We ran mTASK on CsCl-type CoFe (-3% biaxial strain in the (111) plane) and found that its density of states within about 0.2 eV of the Fermi energy is 0.180 states/eV per atom, its average vF is 10.25 10⁵ m/s, its spin polarization P close to the Fermi level is 26.84 % and its maximum spin magnetic moment on a single atom is 3.100 μB. Experimentally, unstrained CoFe (Pm-3m) has an ordered moment of 2.9 μB (for Fe). We ran PBEsol on Ta3V2 (I4/mmm) and found that its C33 is 288.2 GPa, its C44 is 48.12 GPa, its Poisson's ratio (Voigt–Reuss–Hill average) is 0.381, its longitudinal sound velocity vl (polycrystalline) is 4.476 km s⁻¹, its speed of sound (shear waves, polycrystal) is 1.965 km s⁻¹ and its Debye temperature ΘD from the average sound velocity is 263.1 K. We ran PBEsol on Ba2H3Br (P-3m1) (remark: without LO-TO splitting) and found that its highest Γ-point phonon frequency is 900 cm-1. We ran r2SCAN+rVV10 on TiSi3C4 (R3m) and found that its calculated electronic band gap is 1.31 eV. When ScInGaN3 (P3m1) (at 6 GPa) is calculated with HSE06, the calculated direct band gap is 3.110 eV. When Hg3Mg3ZnSe7 (R3) is calculated with PET-OMat-S (machine-learned potential), the polycrystalline shear modulus in the Voigt-Reuss-Hill approximation is 16.52 GPa, the polycrystalline Young's modulus (Hill) is 44.12 GPa, the C11 is 71.51 GPa, the C12 is 33.55 GPa, the C13 is 28.87 GPa and the C33 is 76.26 GPa. We ran r2SCAN on MgZn2Se3 (Cmc21) (on the lattice of MgZn2S3) and found that its avg. NN distance rNN is 2.358 Å and its average distance from the Se site to its 4 nearest neighbors is 2.375 Å. We ran optB86b-vdW on MgSc2CSb (P4/mmm) and found that its calculated electronic band gap is 0.00 eV.